a photovoltaic cell's simulation (drift-diffusion, with HSE06's gap and AMSET on r2SCAN's bands) gives In2TeS2 (I41md) a cell efficiency under the lamp of 6 %, a fill factor under the lamp of 77 %, a short-circuit current per watt under the lamp of 58 mA/W and an open-circuit voltage under the lamp of 1.35 V.

r2SCAN meta-GGA gives calcium lanthanum tantalum oxide (Ca₂LaTaO₆) (P2₁) a bulk modulus of 138 GPa.

r2SCAN meta-GGA gives a (112) slab of yttrium nickel manganese oxide (Y₄NiMn₃O₁₂) (P1̄) a surface energy of 1.3 J/m².

r2SCAN+DMFT at 600 K with a fixed double counting, paramagnetic gives calcium cobalt boride (CaCo₂B₂) (I4/mmm) (double counting: fixed, bands: r2scan, kelvin: 600) a paramagnet's gap by DMFT of 0.0 eV, a mass enhancement by DMFT of 1.14, an electronic heat capacity coefficient γ by DMFT, per formula unit of 1.7 mJ/(mol K²), a paramagnet's largest lasting local moment along one axis by DMFT of 0.00 μB and a largest instantaneous local moment along one axis by DMFT of 1.35 μB.

r2SCAN meta-GGA predicts that beta-MoGe2 (I4/mmm) has a shear modulus of 152 GPa and a Young's modulus of 354 GPa.

r2SCAN meta-GGA gives iron aluminum boride (Fe₃Al₂B₂) (Cmmm) (nonmagnetic calculation) a density of 6.07 g/cm³, a cohesive energy of 4.97 eV/atom and a states at Fermi level of 0.763 per eV per atom.

r2SCAN meta-GGA gives Ti3Si2 (P4/mbm) a shear modulus of 112 GPa and a Young's modulus of 270 GPa.

r2SCAN meta-GGA gives a (202̄1) slab of Hf-Mn-Sn compound HfMn₆Sn₆ (P6/mmm) a surface energy of 1.0 J/m².

r2SCAN+rVV10 gives antifluorite lithium sulfide a formation energy of -1.5 eV per atom. As measured, Li2S (Fm-3m) has a formation enthalpy of -441.4 kJ/mol (298.15 K).

r2SCAN+DMFT at 600 K with a fixed double counting predicts that the Er-Co-Al compound ErCoAl (Amm2) (remark: 4f levels left out) has a magnetic ions' share of the states at the poorer edge of the gap by DMFT, taken as 0 if there is no gap or a wide band sets it of 0.00 %.

r2SCAN meta-GGA predicts that a (110) slab of niobium gallium germanide (NbGaGe) (Fdd2) has a work function of 4.4 eV.

diffusion Monte Carlo on cohesion (with LDA's fixed nodes) gives rock-salt SrTe (Fm-3m) a cohesive energy by diffusion Monte Carlo of 4.083 eV per atom. As measured, it has a cohesive energy of 165 kcal/mol.